Computed values

We ran HSE06 on the In4Cu2Au (100) surface (space group C2/m) (7.1 Å thick film) (remark: doubtful: the k-mesh, or the interpolation on it, may be too coarse) and found that its work function Φ is 4.00 eV.
When Al5NiFe4 (space group P4/mmm) is calculated with EAM (force field), the lowest optical phonon frequency at Γ (imaginary shown as negative) is 76.17 cm-1.
When a nanosheet of MgTe (space group R-3m) (1-layer) is calculated with PET-MAD-S 1.6+D3(BJ) (machine-learned potential), the cleavage energy Ecl is 0.20 J m⁻².
When Al2InP3 (space group C2/m) is calculated with r²SCAN, the density ρ is 3.217 g/cm³, the average nearest-neighbor distance ⟨dNN⟩ is 2.325 Å, the a-axis lattice constant is 13.53 Å, the b lattice parameter is 3.942 Å, the cell length c is 11.33 Å and the β angle of the conventional unit cell is 116.6 degrees.